Computed values

| compound | symmetry | system | theory | remark | result | measured |
|---|---|---|---|---|---|---|
| PbCdTe₂ (lead cadmium telluride) | R3m, #160 | - | MACE-MPA-0+D3(BJ) (machine-learned potential) | doubtful: it relaxed to a cell whose proportions differ from the given one's by over 8% | average volume per atom 36.8 Å3/atom | - |
| CoNiGeSi | Pmn2₁, #31 | (010)-oriented surface, 10.5 Å thin film | DFT (PBE) | doubtful: it includes the strain energy of another functional's geometry | γ_surf 2.03 J/m² | - |
| Hf₂ZrS₆ (hafnium zirconium sulfide) | C2/m, #12 | two-dimensional crystal, 2-layer | PBE+D3(BJ) | - | EA 5.27 eV | - |
| Hg5Se2Te3 | R3m | - | DFT (PBEsol) | - | average volume per atom 32.4 Å3/atom | - |
| ordered Al₀.₂₅In₀.₅Ga₀.₂₅As | P4̄2m, #111 | Fe incorporated on the In sublattice, 1 in every 8 substituted | DFT (r2SCAN) | - | theoretical max. energy gap near EF 0.368 eV; theoretical energy gap between occupied and unoccupied states 0.368 eV | - |
| ordered Al₀.₂₅In₀.₇₅Se | - | Sn incorporated on the In sublattice (site 2 of 3) in a sheet, 1 in every 9 substituted | DFT (r2SCAN) | doubtful | EA 4.37 eV | - |
| wurtzite gallium monoarsenide | - | (112̄0)-oriented surface, 8.0 Å thin film | HSE06@PBE | - | EA 3.53 eV | GaAs (F-43m): electron affinity 4.07 eV (p-type) |
| CuAu-ordered InGaP2 | P-4m2 | - | r2SCANh | - | theoretical max. energy gap near EF 1.933 eV; theoretical energy gap between occupied and unoccupied states 1.933 eV | Ga0.5In0.5P (alloy, F-43m): band gap 1.9 eV (298 K, direct, random alloy (disordered Ga/In)) |
| AlIn | P4/mmm | - | DFT (r2SCAN) | doubtful: it includes the strain energy of another functional's geometry | enthalpy of mixing ΔH_mix with respect to pure Fm3̄m aluminum and Fm3̄m indium 202.6 meV/atom | - |
| nickel disilicide (NiSi₂) | I4/mcm, #140 | neutral Ni-on-Si antisite, biaxially strained by +0.8% in the (001) plane, supercell of 24 atoms, silicon-rich | DFT (r2SCAN) | - | formation energy E_f -0.34 eV | - |
| ordered Sn₀.₅Ge₀.₅S₀.₅Se₀.₅ | Pm, #6 | neutral S-on-Se antisite (next to 2 Ge and 1 Sn), simulation box of 32 atoms | r2SCAN+rVV10 | - | mean outward relaxation of the nearest neighbours around the defect -0.080 Å; largest displacement magnitude among host-lattice atoms 0.090 Å | - |
| SnSb2Te4 | R-3m | - | DFT (r2SCAN) | - | theoretical electronic band gap 0.24 eV | - |
| ordered W₀.₅Mo₀.₅SeS | P3m1, #156 | Bi incorporated on the Se sublattice (next to 3 W), 1 in every 8 substituted | PBE+D3(BJ) | - | ΔE_sub 2.41 eV | - |
| Li2ScBiS4 | C2/m | (010) surface, 9.4 Å film | DFT (LDA) | doubtful: it includes the strain energy of another functional's geometry | γ_surf 0.94 J/m² | - |
| Li6F5Cl | P2/m | S substituting for F (site 2 of 3), 1 in 10 | revPBE | doubtful: it includes the strain energy of another functional's geometry | ΔE_sub 5.37 eV | - |
| diindium trioxide (In₂O₃) | P3₁21, #152 | - | DFT (PBEsol) | - | a 5.353 Å; lattice constant c 7.357 Å; D_calc 7.576 g cm⁻³; average nearest-neighbor distance 2.134 Å; closest atom–atom distance 2.120 Å | In2O3 (bcc, Ia-3): density 7.18 g/cm³ |